| crystal | system | method | remark | shortest Ga-As bond length between adsorbate and surface [Å] | largest-magnitude change in Ga-C bond length on adsorption (signed) [Å] | largest-magnitude change in C-H bond length on adsorption (signed) [Å] |
|---|---|---|---|---|---|---|
| trimethylgallium adsorbed on clean GaAs(110) | coverage 0.74 per nm², intact | r2SCAN+rVV10 | at best metastable, as a reacted form is lower in r2SCAN+rVV10 | 2.68 | 0.046 | 0.011 |